Computed values

binary-encounter-Bethe (BEB) theory on Hartree-Fock orbitals with an ωB97M-V threshold gives gaseous RuF(CO)3 (name: tricarbonylfluororuthenium) (remark: not checked against measurements; Hartree-Fock's electronic state may differ from DFT's) a σ_ion (total, electron impact, 10 eV) of 0.0397 Å², a σ_ion (total, electron impact, 12 eV) of 0.232 Å², a σ_ion (total, electron impact, 15 eV) of 0.951 Å², a σ_ion (total, electron impact, 20 eV) of 2.74 Å², a σ_ion (total, electron impact, 30 eV) of 6.80 Å² and a σ_ion (total, electron impact, 50 eV) of 10.9 Å².

binary-encounter-Bethe (BEB) theory on Hartree-Fock orbitals with an ωB97M-V threshold gives gaseous SiMe3(NH2) (name: aminotrimethylsilane) (remark: not checked against measurements) a σ_ion (total, electron impact, 10 eV) of 0.103 Å², a σ_ion (total, electron impact, 12 eV) of 0.432 Å², a σ_ion (total, electron impact, 15 eV) of 1.57 Å², a σ_ion (total, electron impact, 20 eV) of 4.94 Å², a σ_ion (total, electron impact, 30 eV) of 9.77 Å² and a σ_ion (total, electron impact, 50 eV) of 13.7 Å².

binary-encounter-Bethe (BEB) theory on Hartree-Fock orbitals with an ωB97M-V threshold gives gaseous GeH3(SMe) (name: (methanethiolato)germane) (remark: not checked against measurements) a σ_ion (total, electron impact, 10 eV) of 0.231 Å², a σ_ion (total, electron impact, 12 eV) of 0.779 Å², a σ_ion (total, electron impact, 15 eV) of 2.21 Å², a σ_ion (total, electron impact, 20 eV) of 4.91 Å², a σ_ion (total, electron impact, 30 eV) of 8.53 Å² and a σ_ion (total, electron impact, 50 eV) of 11.0 Å².

binary-encounter-Bethe (BEB) theory on Hartree-Fock orbitals with an ωB97M-V threshold predicts that gaseous RhH(OAc)2 (name: bis(acetato)hydridorhodium) (remark: not checked against measurements; Hartree-Fock's electronic state may differ from DFT's) has a σ_ion (total, electron impact, 10 eV) of 0.0615 Å², a σ_ion (total, electron impact, 12 eV) of 0.244 Å², a σ_ion (total, electron impact, 15 eV) of 1.15 Å², a σ_ion (total, electron impact, 20 eV) of 4.40 Å², a σ_ion (total, electron impact, 30 eV) of 10.3 Å² and a σ_ion (total, electron impact, 50 eV) of 16.1 Å².

binary-encounter-Bethe (BEB) theory on Hartree-Fock orbitals with an ωB97M-V threshold gives gaseous Rh(thd)(CO)2 (name: dicarbonyl(2,2,6,6-tetramethyl-3,5-heptanedionato)rhodium) (remark: not checked against measurements; Hartree-Fock's electronic state may differ from DFT's) a σ_ion (total, electron impact, 10 eV) of 0.351 Å², a σ_ion (total, electron impact, 12 eV) of 1.09 Å², a σ_ion (total, electron impact, 15 eV) of 3.59 Å², a σ_ion (total, electron impact, 20 eV) of 10.8 Å², a σ_ion (total, electron impact, 30 eV) of 23.2 Å² and a σ_ion (total, electron impact, 50 eV) of 34.7 Å².

binary-encounter-Bethe (BEB) theory on Hartree-Fock orbitals with an ωB97M-V threshold gives gaseous FeF (name: iron monofluoride) (remark: not checked against measurements; Hartree-Fock's electronic state may differ from DFT's; a ground state's spin is unsure) a σ_ion (total, electron impact, 10 eV) of 0.294 Å², a σ_ion (total, electron impact, 12 eV) of 0.590 Å², a σ_ion (total, electron impact, 15 eV) of 0.951 Å², a σ_ion (total, electron impact, 20 eV) of 1.75 Å², a σ_ion (total, electron impact, 30 eV) of 2.94 Å² and a σ_ion (total, electron impact, 50 eV) of 3.95 Å².

binary-encounter-Bethe (BEB) theory on Hartree-Fock orbitals with an ωB97M-V threshold gives gaseous MoI2 (name: molybdenum diiodide) (remark: not checked against measurements; Hartree-Fock's electronic state may differ from DFT's) a σ_ion (total, electron impact, 10 eV) of 0.243 Å², a σ_ion (total, electron impact, 12 eV) of 1.88 Å², a σ_ion (total, electron impact, 15 eV) of 4.98 Å², a σ_ion (total, electron impact, 20 eV) of 8.94 Å², a σ_ion (total, electron impact, 30 eV) of 13.1 Å² and a σ_ion (total, electron impact, 50 eV) of 15.4 Å².

binary-encounter-Bethe (BEB) theory on Hartree-Fock orbitals with an ωB97M-V threshold gives gaseous SiMe(NH2) (name: amido(methyl)silicon) (remark: not checked against measurements) a σ_ion (total, electron impact, 10 eV) of 0.487 Å², a σ_ion (total, electron impact, 12 eV) of 1.07 Å², a σ_ion (total, electron impact, 15 eV) of 2.14 Å², a σ_ion (total, electron impact, 20 eV) of 4.17 Å², a σ_ion (total, electron impact, 30 eV) of 6.93 Å² and a σ_ion (total, electron impact, 50 eV) of 8.92 Å².